## tetragonal thallium indium sulfide (Tl$_3$InS$_4$) (I422)
vdW-DF results
remark: doubtful: the cell and its end members may not have kept one structure
TlS–InS mixing energy (I4/mcm endmembers as reference): 98.49 meV per atom

## orthorhombic thallium indium sulfide (TlInS$_2$) (I222)
vdW-DF results
remark: doubtful: the cell and its end members may not have kept one structure
TlS–InS mixing energy (I4/mcm endmembers as reference): 1.006 meV per atom